DFT results

## MgZrN2 (space group P-6m2)
r2SCAN with spin-orbit coupling results
VBM spin splitting (r2SCAN): 0.000 meV
r2SCAN-calculated Rashba SOC parameter α of the VB edge: 0.00 eV Å
CB-edge spin splitting Δ_c from r2SCAN: 67 meV
valence-band-edge valley splitting calculated with r²SCAN: 0.000 meV

## Sr2UN6 (space group No. 194), temperature: 300
Boltzmann equation in PET-OMat, on a structure that the potential relaxed and DFT didn't results
mode-averaged relative phonon linewidth ⟨Γ/ω⟩ (MLFF + BTE, 300 K): 23.6 %

## KSb(PO4)2 (space group No. 148), start: r²SCAN
GW (G0W0 from r2SCAN) results
calculated energy band gap: 6.78 eV

## pyrite-type Ir3Te8 (space group No. 148)
r2SCAN+rVV10, from the optical spectrum results
free-carrier plasma frequency ω_p: 2.44 eV